First-principles data

* NaOsF6 (R-3m): HSE06 hybrid DFT (remark: doubtful: two programs disagree under PBEsol) avg. NN distance at the Na site (12 neighbors) 2.849 Å